DFT results

Compound; System; Theory; d(Cd–Ge) for the 4 closest Ge atoms [angstrom]; Cd–Ge bond-stretching force constant (4 nearest Ge neighbours) [eV/Å²]
Ge; substitutional Cd atom (Cd_Ge), q = -2; HSE06; 2.51; 7.1